Calculated properties

Compound; Case; Functional; Remark; Transition level ε(1+/1−) measured from the VBM [eV]; ∂(ε(+1/-1) − E_VBM)/∂P [meV/GPa]; Pressure coefficient of the depth of the (+1/-1) charge transition level below the conduction band edge [meV/GPa]
monoclinic HfO2; Cu–Sn defect pair (Cu_i–Sn_Hf), lowest-energy configuration for each charge state; r²SCAN; not checked against measurements; 3.40; 39; -34